First-principles data

crystal & system & method & remark & result \\
\hline
gas-phase reaction InMe2(SiMe3) → InMe2 + SiMe3 & - & ωB97M(2)//PBE0-D3(BJ) & not checked against measurements & bond dissociation enthalpy at 298 K 259.7 kJ/mol \\
bare W(110) & inhibitor layer of butyl(dimethylamino)dimethylsilane (bound by SiMe2(nBu)(NMe2) → SiC8H20N* + ½ H2), 1.48 nm² cell & r2SCAN+rVV10 & this method missed its lab check on layers' densities and losses & reaction energy per added molecule (from 0 to 0.7 per nm²) -1.93 eV; reaction energy per added molecule (from 0.7 to 1.3 per nm²) -1.69 eV; reaction energy per added molecule (from 1.3 to 2 per nm²) -0.81 eV; reaction energy per added molecule (from 2 to 2.7 per nm²) -0.13 eV \\
wet-etch step in which aqueous F⁻ breaks the Hf-N bond of Hf(OH)$_3$-NHHf(OH)$_3$ (a surface cluster model of surface-oxidized hafnium nitride) & 3 extra explicit H2O, [etchant] = 1 M, incoming ligand coordinates to the metal first & PBE0-D3(BJ)/SMD//B3LYP-D4 & this method missed its lab check; the change with temperature is unreliable; the metal has fewer neighbors than in many solids, so may react far more easily than its film; the metal may hold too few waters; ωB97M-V's barriers on metals are below measured ones; forms with a further bridge, which can be much lower, were left out & log10 of the Eyring rate per bond in s⁻¹ (80 °C, 1 mol/L of etchant) 1.7 \\
atomic F adsorbed on fluorinated monoclinic HfO2(001), with 7.6 bridging F per nm² & adsorbate density 0.95 nm^-2 & r2SCAN+rVV10 & one of several forms of this termination; the surface is metastable, as it has a lower form & net Bader charge on the adsorbate -0.67 e; vacuum level shift on adsorption 0.37 eV; magnitude of the adsorbate's Hirshfeld spin moment 0.07 μB \\
densified amorphous SiO2 & one HF molecule & transition-state theory on r2SCAN on r2SCAN+rVV10 geometries & not checked against measurements; the glass is a bond-switching model; may hold only below about 10^4 Pa; uncertain by an order of magnitude or more; a real film may be far more permeable; in some cells a lower path may be missing & log10 of the permeability in mol/(m s Pa) (dilute gas, 25 °C, median over 5 cells) -28.5 \\
H–F pair (neutral atoms, isolated) & ΔE = E$_{pair}$ − ΣE_atom, lowest electronic state identified & scalar-relativistic MP2 & not checked against measurements & interaction energy (0.05 Å apart) 1930.2 eV; interaction energy (0.07 Å apart) 1246.0 eV; interaction energy (0.1 Å apart) 759.5 eV; interaction energy (0.125 Å apart) 544.3 eV; interaction energy (0.15 Å apart) 406.3 eV; interaction energy (0.2 Å apart) 241.6 eV \\
anatase TiO2 & (101) film at +2% biaxial strain, space group C2/m, the ideal anatase cell's axes & DFT-PBEsol & the same calculation in r2SCAN+rVV10 missed its lab check; r2SCAN+rVV10 missed a lab check of how strain shifts anatase's soft mode & soft-mode frequency along a 255 cm-1; soft-mode frequency along b 169 cm-1; soft-mode frequency along c 314 cm-1; soft-mode share of the ionic permittivity along a 0.77; soft-mode share of the ionic permittivity along b 0.94; soft-mode share of the ionic permittivity along c 0.98 \\
clean Cu(111) & reaction HfCl4 → HfCl3* + Cl* at a full inhibitor layer of (dimethylamino)dimethyl(octyl)silane (bound by SiMe2(nOct)(NMe2) → SiC12H28N* + ½ H2; 1.3 per nm²), in-plane cell area 1.48 nm², pressure of the gas 10 Pa & transition-state theory on optB88-vdW//r2SCAN+rVV10 & not checked against measurements; from a constrained structure, not a true saddle; the inhibitors move aside, over an unknown barrier; the top may be a constrained point on the way into the layer; with estimated vibrations & Arrhenius activation energy of the reaction from the adsorbed state (250 °C) 0.73 eV; log10 of the rate constant of the reaction from the adsorbed state in s⁻¹ (250 °C) 5.0; log10 of the reverse rate constant in s⁻¹ (250 °C) 4.6; log10 of the forward rate per site in s⁻¹, ignoring the reverse reaction (250 °C) -3.1 \\
a-In-Ga-Zn-O (In:Ga:Zn = 1:3:6) containing an H_i defect & 154-atom cell, configuration 7, Fermi energy at the conduction band edge, ½H$_2$ reference & DFT-HSE06 & a learned potential made the glass; not checked against measurements & formation energy at the most stable site (charge +1) -0.56 eV; formation energy at the most stable site (charge -1, counting only the hydride at -1) 0.14 eV \\
H$_2$SO$_4$-assisted SiF$_3$-NHSiH$_3$ + H2O reaction (aqueous Si–N cleavage, silicon nitride cluster model) & associative route in 1 M pre-associated etchant with 3 extra explicit solvent waters & B3LYP-D4/C-PCM & this method missed its lab check; rough, as its top isn't a saddle; ωB97M-V's Si-N barriers are far below those from measured etch rates & Gibbs energy rise at 25 °C (between the two points that set ωB97M-V's barrier) 39.7 kJ/mol \\
gaseous WS3⁻ & doublet, anion of: tungsten trisulfide & ωB97X-D3(BJ) & - & W-S distance (center to ligand) 2.157 Å; S-W-S angle 120 degrees \\
clean Rh(111) & C atom (bonded to O and 2 C, and to Rh of the surface; C-O 1.40 Å, C-C 1.44 to 1.50 Å, C-surface Rh 2.12 Å) of intact adsorbed acetylacetone (enol), 1.01 nm⁻² coverage & RPBE ΔSCF on r2SCAN+rVV10 geometries & its lab check passed, but had no case like this & core-level C 1s binding energy (from the Fermi level, calibrated to one measured line) 285.69 eV \\